Calculated properties

Au14ZnIn [P4/mmm], neutral H interstitial, 32-atom cell
functional: r2SCAN
maximum host-atom displacement: 0.150 Å

Ca3La2 [R-3m], (11-20) surface, 3.7 Å film
functional: BEEF-vdW
density of states N(E) averaged over approximately EF ± 0.2 eV: 1.991 states/eV per atom

WRh3 intermetallic [P6_3/mmc], substitutional Si on the Rh site (SiRh), 1 out of 18
functional: r2SCAN
density of states N(E) averaged over approximately EF ± 0.4 eV: 0.683 states/eV per atom

AgInSeTe [R3m], substitutional As on the Te site (AsTe), 1 out of 7
functional: vdW-DF-cx
remark: doubtful: it includes the strain energy of another functional's geometry
substitution energy: 0.59 eV